trigonal Sc2HfRu3 (P-3m1, trigonal) / r2SCAN+rVV10 / density of states within about 0.4 eV of the Fermi level 0.610 states/eV per atom